gaseous WO2
functional: PBE0-D3(BJ)
energy of the triplet relative to the singlet: 12.4 kJ/mol

gaseous ScF
functional: ωB97M(2)//PBE0-D3(BJ)
remark: a ground state's spin is unsure
energy of the triplet relative to the singlet: 13.3 kJ/mol

gaseous Rh(acac)(CO), acac: acetylacetonate
functional: PBE0-D3(BJ)//ωB97X-D3(BJ)
energy of the triplet relative to the singlet: 36.0 kJ/mol

gaseous RuO(chd)(CO)2, chd: 1,3-cyclohexadiene
functional: ωB97M-V//ωB97X-D3(BJ)
remark: a species has a lower, rearranged form
energy of the triplet relative to the singlet: 27.0 kJ/mol

gaseous MoHCp(CO)2
functional: PBE0-D3(BJ)//ωB97X-D3(BJ)
energy of the triplet relative to the singlet: 18.6 kJ/mol

gaseous [VEt4]2
functional: ωB97M(2)//PBE0-D3(BJ)
remark: a ground state's spin is unsure; a species has a lower, rearranged form
energy of the triplet relative to the singlet: 0.1 kJ/mol

gaseous Mo(N(CH3)2)3Cl
functional: r²SCAN-D4//ωB97X-D3(BJ)
energy of the triplet relative to the singlet: 3.2 kJ/mol

gaseous IrO(C2H4)Cp
functional: ωB97M-V//ωB97X-D3(BJ)
energy of the triplet relative to the singlet: 11.6 kJ/mol

gaseous [V(NHMe)4]2
functional: PBE0-D3(BJ)
remark: a ground state's spin is unsure
energy of the triplet relative to the singlet: 0.6 kJ/mol

gaseous [V(nPr)4]2
functional: ωB97M-V//PBE0-D3(BJ)
remark: spin-contaminated; a ground state's spin is unsure
energy of the triplet relative to the singlet: 0.0 kJ/mol

gaseous Rh(C2H4)(acac), acac: acetylacetonate
functional: PBE0-D3(BJ)//ωB97X-D3(BJ)
energy of the triplet relative to the singlet: 32.6 kJ/mol